Compound & Symmetry & Case & Functional & Remark & Result \\
\hline
hydroxylated α-Al2O3(0001), with 15.3 bridging OH per nm² & - & band of the bend of OH bonded to two Al and Hf (the higher in wavenumber of 2 such; one mode per cell) at the reacting site after the step O-H* + HfI4 → O-HfI3* + HI, 1.4 nm² cell & rev-vdW-DF2 & not checked against measurements; the product may have lower forms & infrared intensity (per cell, field normal to the surface) 68 km/mol \\
gas-phase reaction PbMe4 → PbMe3 + Me & - & - & a collision-limit estimate on ωB97M-V//PBE0-D3(BJ) & not checked against measurements & log10 of an upper bound on the high-pressure rate constant in s⁻¹ (200 °C) -7.8; log10 of an upper bound on the high-pressure rate constant in s⁻¹ (300 °C) -3.1; log10 of an upper bound on the high-pressure rate constant in s⁻¹ (400 °C) 0.1 \\
gas-phase dissociative electron attachment e⁻ + Ta(NMe2) → Ta⁻ + NMe2 & - & - & B2GP-PLYP-D3(BJ)//ωB97X-D3(BJ) & not checked against measurements; spin-contaminated; an atom's spin-orbit lowering may be too small & thermochemical threshold energy at 0 K 3.82 eV \\
gas-phase ion-pair formation e⁻ + (COF)2 → FCO⁺ + FCO⁻ (much stretched) + e⁻ & - & parent molecule: oxalyl fluoride & ωB97M-V//ωB97X-D3(BJ) & not checked against measurements & thermochemical threshold energy at 0 K 10.62 eV \\
CO on the (0001) face of low-quartz SiO₂ bearing 9.7 geminal silanol groups per nm² & - & molecularly adsorbed at 0.70 per nm² & RPA+rSE@PBEsol//r2SCAN+rVV10 & the same calculation in CCSD(T)-corrected RPA+rSE missed its lab check & adsorption energy (negative if bound) -0.14 eV \\
a-InGaZnO₄ functionalized with OH at 6.9 groups/nm² & - & Cl atom (in Cl4Ta; bonded to Ta) of reacted TaCl5 (split into Cl4Ta (on In and O) and Cl (on Ga)), 0.86 nm⁻² coverage & PBEsol ΔSCF on r2SCAN+rVV10 geometries & its lab check passed, but had no case like this; one small patch, and a learned potential made the glass; the surface is metastable, as it has a lower form; other products may be lower & core-level Cl 2p3/2 binding energy (from the vacuum level of the adsorbate-free surface, calibrated to one measured line) 202.97 eV \\
zinc-blende Si₀.₅Ge₀.₅ & F4̄3m & v_Ge-v_Si complex, an ordered alloy, charge -2, spin 1, about Cs symmetry, nucleus: Si with 3 Ge at 2.47 to 2.62 Å and 2 Si at 2.77 to 2.79 Å, 4.33 Å from the atom with the most spin & DD-PBE0 on HSE06 geometries & - & net spin on the atom (in its Voronoi cell) 0.030 electrons \\
gas-phase dissociative electron attachment e⁻ + SiF3(hfac) → SiF2(hfac)⁻ + F & - & hfac: hexafluoroacetylacetonato & r2SCAN-D4//ωB97X-D3(BJ) & not checked against measurements & thermochemical threshold energy at 0 K 2.23 eV \\
cyclo[SiSiSi]* ring opening to SiSiSi* over Ru(0001) & - & - & rev-vdW-DF2 & not checked against measurements; an adsorbate's atoms are at most weakly bonded to each other & reaction energy (each species adsorbed separately) 0.20 eV \\
Ni₅Al₃ & Cmmm & atomic site-swapping disorder, S_LRO = 0.00, versus 1 for the ordered crystal and 0 for random site occupancy & LDA on PBEsol geometries & a cell changed shape, which a film might not allow & density of states at the Fermi level 0.65 states/(eV atom); energy above the perfect crystal 0.207 eV/atom \\
amorphous HfO₂ with 6.7 OH per 100 Å² of surface & - & HfCl4 adsorbed on a full inhibitor layer of hexanethiol (bound by HexSH + OH* → C6H13S* + H2O; 4.2 per nm²), less one molecule per cell,, 10 Pa gas pressure, 1.19 nm² cell & transition-state theory on HSE06-D3(BJ)//r2SCAN+rVV10 & not checked against measurements; one patch of a glass that a learned potential made; with estimated vibrations & log10 of the equilibrium fractional coverage by the intact molecule, ignoring reactions (250 °C) 0.0 \\
aqueous oxidation of the Ge-Ge bond of GeH2(GeH3)-GeH3 (a cluster model of germanium) by H2O2 with F⁻ & - & one-step oxidation by 1 molar preassociated etchant with 3 added explicit waters & PBE0-D3(BJ)/SMD//B3LYP-D4 & this method missed its lab check; ωB97M-V's barriers for Ge and SiGe are far above those from measured etch rates & Gibbs energy barrier at 25 °C (largest rise from the reactants or any minimum reached first) 148.9 kJ/mol; log10 of the Eyring rate per bond in s⁻¹ (25 °C, 1 mol/L of preassociated etchant) -13.3 \\